Simulation summary

MoNbSi [Pnma], neutral point defect Va$_{\mathrm{Nb}}$, 24-atom cell
functional: mBEEF
electronic density of states near the Fermi level (within about 0.4 eV): 0.576 states/eV per atom

AlCoCu$_2$ [C2/m], (010) facet, 4.0 Å film
functional: HSE
remark: doubtful
electronic density of states near the Fermi level (within about 0.2 eV): 0.331 states/eV per atom

ordered Zr$_{0.5}$Ti$_{0.5}$O$_2$ [P$\bar{4}$2$_1$m]
functional: MACE-MPA-0 (machine-learned potential)
cell volume per atom: 12 Å³/atom

ordered AlP$_{0.75}$As$_{0.25}$ [Amm2], neutral point defect P$_{\mathrm{i}}$, 32-atom cell, from the pure elements
functional: PET-OMat-S+D3(BJ) (machine-learned potential)
ΔE$_f$: 3.0 eV

β′-MoO$_3$ [P2$_1$/c], point defect Si$_{\mathrm{Mo}}$ (4-fold site), 1 in 8
functional: r²SCAN
M$_{tot}$ per cell: 2 Bohr magnetons
largest on-site spin moment: 0.747 Bohr magnetons

AlAu$_3$Y$_4$ [Pmm2], point defect Zn$_{\mathrm{Au}}$ (site 1 of 3), 1 in 12
functional: HISS
electronic density of states near the Fermi level (within about 0.4 eV): 0.616 states/eV per atom

Cl$_2$MoO$_2$ [Cc], neutral point defect Va$_{\mathrm{Cl}}$ (site 2 of 2), 30-atom cell, from the pure elements
functional: r²SCAN
remark: doubtful: it includes the strain energy of another functional's geometry
ΔE$_f$: 1.6 eV

YbAgBi [P63mc], As substituting for Bi, 1 in 12
functional: GGA-PBEsol
remark: doubtful: the average over energy may be far from the value at the Fermi level itself, and can even change the other way
electronic density of states near the Fermi level (within about 0.4 eV): 3.402 states/eV per atom

Ta2Mn3Si [P63/mmc]
functional: PET-OMat-S (machine-learned potential)
G$_{VRH}$: 86.11 GPa
Young's modulus E in the Hill approximation: 226.1 GPa
C$_{11}$: 321.2 GPa
C$_{12}$: 169.4 GPa
C$_{13}$: 123.5 GPa
C$_{33}$: 336.0 GPa

SSe$_5$Sn$_2$Ta [Cm]
functional: HSE06+D3(BJ)
calculated E$_g$: 0.0 eV

Ge$_5$Sn [P6$_3$mc], neutral point defect Va$_{\mathrm{Ge}}$ (site 4 of 5), 48-atom cell, Ge-rich
functional: SCAN
remark: doubtful: it includes the strain energy of another functional's geometry
ΔE$_f$: 1.3 eV

ringwoodite (Mg$_2$O$_4$Si), point defect Co$_{\mathrm{Mg}}$, 1 in 16
functional: r²SCAN
unit-cell parameter a: 8.065 Å
average bond length at the dopant site (6 nearest neighbors): 2.083 Å
relative change in mean atomic volume: 0.131 %

B$_2$NP [R3m], neutral point defect B$_{\mathrm{P}}$ (site 2 of 2), 32-atom cell, from the pure elements
functional: r²SCAN
ΔE$_f$: 1.0 eV

Mg3VO4 [Cmmm]
functional: HSE
calculated width of the largest electronic gap close to E$_F$: 3.201 eV
calculated energy gap between occupied and unoccupied states: 3.201 eV
largest on-site spin moment: 2.357 Bohr magnetons

ordered Hf$_{0.5}$Zr$_{2.5}$Ru$_2$ [P4/mmm], (110) facet, 6.9 Å film
functional: r²SCAN
E$_{surf}$: 2.1 J m-2

AuTlS2 [P4/mbm]
functional: MACE-MPA-0 (machine-learned potential)
formation energy per atom: -0.2 eV per atom